DFT (LDA) predicts that an As substitutional on Ge (As_Ge) in CaMgGe in P4/nmm (1 out of 8) (remark: doubtful) has a net spin magnetization integrated over the cell of 0.000 μ_B and a maximum local spin moment of 0.000 μ_B.

DFT-PBEsol gives the (100) surface of rubidium copper trichloride (RbCuCl3) in I4/mmm (6.8-Å-thick slab) a VBM depth below vacuum of 6.43 eV.

DFT (LDA) gives the (110) surface of Cd2OS in I-42d (3.9-Å-thick slab) a calculated smallest direct gap of 1.847 eV.

DFT-PBEsol gives a Ni substitutional on Pd (Ni_Pd) in SrMg4Pd2 in P4_2/mnm (1 out of 8) a density of electronic states g(E) within roughly 0.4 eV on either side of the Fermi level of 0.432 states/eV per atom.